Computed values

formula  symmetry  functional  result
La2CoNi  P21/m, #11  r²SCAN  plasma frequency 2.18 eV; root-mean-square Fermi velocity 2.43 ×10⁵ m/s; interconnect figure of merit ρλ 27.1 ×10⁻¹⁶ Ω m²; lowest plasma frequency ω_p 1.19 eV; largest principal plasma frequency 3.04 eV; figure of merit ρλ along the optimal transport axis 14.5 ×10⁻¹⁶ Ω m²
Cu2ZnTe3  Cc, #9  r2SCAN+rVV10  plasma frequency 3.83 eV; root-mean-square Fermi velocity 4.71 ×10⁵ m/s; interconnect figure of merit ρλ 17.4 ×10⁻¹⁶ Ω m²; lowest plasma frequency ω_p 3.73 eV; largest principal plasma frequency 3.91 eV; figure of merit ρλ along the optimal transport axis 16.7 ×10⁻¹⁶ Ω m²
Ba2In3Sn4  Cmce, #64  r²SCAN  plasma frequency 3.23 eV; root-mean-square Fermi velocity 5.50 ×10⁵ m/s; interconnect figure of merit ρλ 28.5 ×10⁻¹⁶ Ω m²; lowest plasma frequency ω_p 2.30 eV; largest principal plasma frequency 3.72 eV; figure of merit ρλ along the optimal transport axis 22.3 ×10⁻¹⁶ Ω m²
CaPd2Zn3  P6/mmm, #191  r²SCAN  plasma frequency 5.98 eV; root-mean-square Fermi velocity 7.77 ×10⁵ m/s; interconnect figure of merit ρλ 11.4 ×10⁻¹⁶ Ω m²; lowest plasma frequency ω_p 5.10 eV; largest principal plasma frequency 7.44 eV; figure of merit ρλ along the optimal transport axis 8.45 ×10⁻¹⁶ Ω m²
Li2PtGa2  R-3m, #166  r²SCAN  plasma frequency 7.13 eV; root-mean-square Fermi velocity 10.6 ×10⁵ m/s; interconnect figure of merit ρλ 10.5 ×10⁻¹⁶ Ω m²; lowest plasma frequency ω_p 5.60 eV; largest principal plasma frequency 7.78 eV; figure of merit ρλ along the optimal transport axis 8.90 ×10⁻¹⁶ Ω m²
BaRhIrGe2  I-4m2, #119  r²SCAN  plasma frequency 3.04 eV; root-mean-square Fermi velocity 5.98 ×10⁵ m/s; interconnect figure of merit ρλ 32.9 ×10⁻¹⁶ Ω m²; lowest plasma frequency ω_p 2.59 eV; largest principal plasma frequency 3.79 eV; figure of merit ρλ along the optimal transport axis 24.2 ×10⁻¹⁶ Ω m²
SrCaSi4  I-4m2  r²SCAN  plasma frequency 3.80 eV; root-mean-square Fermi velocity 6.65 ×10⁵ m/s; interconnect figure of merit ρλ 23.7 ×10⁻¹⁶ Ω m²; lowest plasma frequency ω_p 2.96 eV; largest principal plasma frequency 4.15 eV; figure of merit ρλ along the optimal transport axis 20.7 ×10⁻¹⁶ Ω m²
Nb2MnRu  Fm-3m, #225  r²SCAN  plasma frequency 4.08 eV; root-mean-square Fermi velocity 3.47 ×10⁵ m/s; interconnect figure of merit ρλ 11.1 ×10⁻¹⁶ Ω m²
V2Pt  Fmmm, #69  r²SCAN  plasma frequency 4.06 eV; root-mean-square Fermi velocity 2.95 ×10⁵ m/s; interconnect figure of merit ρλ 9.51 ×10⁻¹⁶ Ω m²; lowest plasma frequency ω_p 3.55 eV; largest principal plasma frequency 4.49 eV; figure of merit ρλ along the optimal transport axis 7.48 ×10⁻¹⁶ Ω m²
VRuRh4  Cmmm  r²SCAN  plasma frequency 5.81 eV; root-mean-square Fermi velocity 4.42 ×10⁵ m/s; interconnect figure of merit ρλ 7.29 ×10⁻¹⁶ Ω m²; lowest plasma frequency ω_p 5.20 eV; largest principal plasma frequency 6.14 eV; figure of merit ρλ along the optimal transport axis 6.63 ×10⁻¹⁶ Ω m²
Y2CoAl4Ge2  I4/mmm  r²SCAN  plasma frequency 2.99 eV; root-mean-square Fermi velocity 5.58 ×10⁵ m/s; interconnect figure of merit ρλ 31.4 ×10⁻¹⁶ Ω m²; lowest plasma frequency ω_p 1.56 eV; largest principal plasma frequency 3.49 eV; figure of merit ρλ along the optimal transport axis 22.9 ×10⁻¹⁶ Ω m²
Zr3CuC  Cmcm, #63  r²SCAN  plasma frequency 2.80 eV; root-mean-square Fermi velocity 3.29 ×10⁵ m/s; interconnect figure of merit ρλ 21.3 ×10⁻¹⁶ Ω m²; lowest plasma frequency ω_p 2.56 eV; largest principal plasma frequency 3.15 eV; figure of merit ρλ along the optimal transport axis 17.3 ×10⁻¹⁶ Ω m²
Mg3Ru3Ga2B  P-62m, #189  r²SCAN  plasma frequency 3.07 eV; root-mean-square Fermi velocity 3.21 ×10⁵ m/s; interconnect figure of merit ρλ 21.1 ×10⁻¹⁶ Ω m²; lowest plasma frequency ω_p 2.64 eV; largest principal plasma frequency 3.78 eV; figure of merit ρλ along the optimal transport axis 11.8 ×10⁻¹⁶ Ω m²
La2Ni4RhSb3  P-4m2  r²SCAN  plasma frequency 3.09 eV; root-mean-square Fermi velocity 2.73 ×10⁵ m/s; interconnect figure of merit ρλ 14.9 ×10⁻¹⁶ Ω m²; lowest plasma frequency ω_p 2.02 eV; largest principal plasma frequency 3.50 eV; figure of merit ρλ along the optimal transport axis 11.9 ×10⁻¹⁶ Ω m²
La2InTe  Pmmm, #47  r2SCAN+rVV10  plasma frequency 3.04 eV; root-mean-square Fermi velocity 4.24 ×10⁵ m/s; interconnect figure of merit ρλ 23.9 ×10⁻¹⁶ Ω m²; lowest plasma frequency ω_p 2.54 eV; largest principal plasma frequency 3.37 eV; figure of merit ρλ along the optimal transport axis 20.2 ×10⁻¹⁶ Ω m²
NdNiIn  P-62m, #189  r²SCAN  plasma frequency 3.31 eV; root-mean-square Fermi velocity 2.89 ×10⁵ m/s; interconnect figure of merit ρλ 16.0 ×10⁻¹⁶ Ω m²; lowest plasma frequency ω_p 2.83 eV; largest principal plasma frequency 4.10 eV; figure of merit ρλ along the optimal transport axis 10.1 ×10⁻¹⁶ Ω m²
V4Mo5Cr  P4/mmm, #123  r²SCAN  plasma frequency 6.86 eV; root-mean-square Fermi velocity 6.93 ×10⁵ m/s; interconnect figure of merit ρλ 7.82 ×10⁻¹⁶ Ω m²; lowest plasma frequency ω_p 6.31 eV; largest principal plasma frequency 7.12 eV; figure of merit ρλ along the optimal transport axis 7.24 ×10⁻¹⁶ Ω m²
HfTiRh  P4/nmm, #129  r²SCAN  plasma frequency 3.62 eV; root-mean-square Fermi velocity 4.02 ×10⁵ m/s; interconnect figure of merit ρλ 16.0 ×10⁻¹⁶ Ω m²; lowest plasma frequency ω_p 3.07 eV; largest principal plasma frequency 3.87 eV; figure of merit ρλ along the optimal transport axis 14.2 ×10⁻¹⁶ Ω m²
ScZrZn6  Amm2  r²SCAN  plasma frequency 3.97 eV; root-mean-square Fermi velocity 5.33 ×10⁵ m/s; interconnect figure of merit ρλ 18.4 ×10⁻¹⁶ Ω m²; lowest plasma frequency ω_p 3.87 eV; largest principal plasma frequency 4.13 eV; figure of merit ρλ along the optimal transport axis 15.1 ×10⁻¹⁶ Ω m²
LaNi4CuGa2  R-3m, #166  r²SCAN  plasma frequency 4.29 eV; root-mean-square Fermi velocity 4.79 ×10⁵ m/s; interconnect figure of merit ρλ 13.5 ×10⁻¹⁶ Ω m²; lowest plasma frequency ω_p 3.55 eV; largest principal plasma frequency 4.61 eV; figure of merit ρλ along the optimal transport axis 11.8 ×10⁻¹⁶ Ω m²
Hf6CrAs2  P-62m, #189  r²SCAN  plasma frequency 2.10 eV; root-mean-square Fermi velocity 2.47 ×10⁵ m/s; interconnect figure of merit ρλ 29.0 ×10⁻¹⁶ Ω m²; lowest plasma frequency ω_p 1.35 eV; largest principal plasma frequency 3.09 eV; figure of merit ρλ along the optimal transport axis 13.6 ×10⁻¹⁶ Ω m²
Sc2ZnGa5  Pbam, #55  r²SCAN  plasma frequency 5.60 eV; root-mean-square Fermi velocity 8.31 ×10⁵ m/s; interconnect figure of merit ρλ 14.0 ×10⁻¹⁶ Ω m²; lowest plasma frequency ω_p 5.35 eV; largest principal plasma frequency 5.81 eV; figure of merit ρλ along the optimal transport axis 12.6 ×10⁻¹⁶ Ω m²
CaY3Pt4  I4/mmm, #139  r²SCAN  plasma frequency 6.25 eV; root-mean-square Fermi velocity 8.28 ×10⁵ m/s; interconnect figure of merit ρλ 10.8 ×10⁻¹⁶ Ω m²; lowest plasma frequency ω_p 6.18 eV; largest principal plasma frequency 6.29 eV; figure of merit ρλ along the optimal transport axis 10.6 ×10⁻¹⁶ Ω m²
Ti3MnRh2Ga3  P-62m  r²SCAN  plasma frequency 2.64 eV; root-mean-square Fermi velocity 2.66 ×10⁵ m/s; interconnect figure of merit ρλ 21.9 ×10⁻¹⁶ Ω m²; lowest plasma frequency ω_p 2.37 eV; largest principal plasma frequency 3.10 eV; figure of merit ρλ along the optimal transport axis 18.3 ×10⁻¹⁶ Ω m²
MgV4AlC2  P-6m2, #187  r²SCAN  plasma frequency 2.86 eV; root-mean-square Fermi velocity 2.50 ×10⁵ m/s; interconnect figure of merit ρλ 17.4 ×10⁻¹⁶ Ω m²; lowest plasma frequency ω_p 1.81 eV; largest principal plasma frequency 3.26 eV; figure of merit ρλ along the optimal transport axis 13.9 ×10⁻¹⁶ Ω m²
YMg4Zn2  P42/mnm, #136  r²SCAN  plasma frequency 3.80 eV; root-mean-square Fermi velocity 5.40 ×10⁵ m/s; interconnect figure of merit ρλ 20.2 ×10⁻¹⁶ Ω m²; lowest plasma frequency ω_p 3.50 eV; largest principal plasma frequency 4.33 eV; figure of merit ρλ along the optimal transport axis 17.1 ×10⁻¹⁶ Ω m²
Sr2Mg4InSn3  P-4m2, #115  r²SCAN  plasma frequency 3.92 eV; root-mean-square Fermi velocity 8.37 ×10⁵ m/s; interconnect figure of merit ρλ 31.1 ×10⁻¹⁶ Ω m²; lowest plasma frequency ω_p 0.74 eV; largest principal plasma frequency 4.77 eV; figure of merit ρλ along the optimal transport axis 21.2 ×10⁻¹⁶ Ω m²
Hf2MoSn  P4/mmm  r²SCAN  plasma frequency 3.77 eV; root-mean-square Fermi velocity 5.28 ×10⁵ m/s; interconnect figure of merit ρλ 19.8 ×10⁻¹⁶ Ω m²; lowest plasma frequency ω_p 3.57 eV; largest principal plasma frequency 4.15 eV; figure of merit ρλ along the optimal transport axis 16.6 ×10⁻¹⁶ Ω m²
ScPt2Ga2  P21/m  r²SCAN  plasma frequency 3.38 eV; root-mean-square Fermi velocity 4.87 ×10⁵ m/s; interconnect figure of merit ρλ 22.3 ×10⁻¹⁶ Ω m²; lowest plasma frequency ω_p 2.23 eV; largest principal plasma frequency 4.20 eV; figure of merit ρλ along the optimal transport axis 14.7 ×10⁻¹⁶ Ω m²
HfTaB3  Cmcm, #63  r²SCAN  plasma frequency 4.27 eV; root-mean-square Fermi velocity 7.42 ×10⁵ m/s; interconnect figure of merit ρλ 21.5 ×10⁻¹⁶ Ω m²; lowest plasma frequency ω_p 3.92 eV; largest principal plasma frequency 4.74 eV; figure of merit ρλ along the optimal transport axis 17.5 ×10⁻¹⁶ Ω m²
HfRhPdAu  Pmmm  r²SCAN  plasma frequency 2.52 eV; root-mean-square Fermi velocity 5.41 ×10⁵ m/s; interconnect figure of merit ρλ 52.2 ×10⁻¹⁶ Ω m²; lowest plasma frequency ω_p 2.46 eV; largest principal plasma frequency 2.60 eV; figure of merit ρλ along the optimal transport axis 49.7 ×10⁻¹⁶ Ω m²
SrPtIn2  Cmcm, #63  r²SCAN  plasma frequency 4.23 eV; root-mean-square Fermi velocity 6.40 ×10⁵ m/s; interconnect figure of merit ρλ 19.0 ×10⁻¹⁶ Ω m²; lowest plasma frequency ω_p 3.39 eV; largest principal plasma frequency 4.89 eV; figure of merit ρλ along the optimal transport axis 14.9 ×10⁻¹⁶ Ω m²